DFT results

- monoclinic ZrO2 (P21/c), Ag on Zr's site, charge +2, spin 1/2, about C1 symmetry, nucleus: Zr with 7 O at 2.03 to 2.28 Å, 2.17 Å from the atom with the most spin: r2SCAN on HSE06 geometries (remark: a lower, rearranged state exists; the isotropic part lacks core polarization; in a test radical the isotropic part was over 25% off the all-electron value) axial hyperfine parameter b of ⁹¹Zr (defined by A∥ = a + 2b) -0.30 MHz